Calculated properties

Q: What does optB86b-vdW give for a 2D sheet of WMoS4?
A: The CBM depth below vacuum is 4.28 eV.